## intermetallic Mg6Ag2Al [Immm, No. 71]
DFT (r2SCAN) results
width of hyperbolic range: 0.00 eV
mean interband ε2 from 800 to 2500 nm: 76

## Rb [I41/amd]
DFT (r2SCAN) results
width of hyperbolic range: 0.00 eV
mean interband ε2 from 800 to 2500 nm: 0.35

## Ti4N5 [I4/m]
DFT (r2SCAN) results
width of hyperbolic range: 0.00 eV
mean interband ε2 from 800 to 2500 nm: 7.8

## BaPd2SnBi [P21/m]
r2SCAN+rVV10 results
width of hyperbolic range: 0.00 eV
mean interband ε2 from 800 to 2500 nm: 32

## Nb2W6Mo3 [C2/m]
DFT (r2SCAN) results
width of hyperbolic range: 0.00 eV
mean interband ε2 from 800 to 2500 nm: 41

## strontium palladium gallium germanide (Sr2Pd4Ga3Ge) [P-4m2, No. 115]
DFT (r2SCAN) results
width of hyperbolic range: 0.00 eV
mean interband ε2 from 800 to 2500 nm: 45

## intermetallic Mg2IrZn2 [C2/c, No. 15]
DFT (r2SCAN) results
width of hyperbolic range: 0.00 eV
mean interband ε2 from 800 to 2500 nm: 37

## manganese tin germanide (Mn3Sn2Ge) [P6/mmm, No. 191]
DFT (r2SCAN) results
width of hyperbolic range: 0.00 eV
mean interband ε2 from 800 to 2500 nm: 24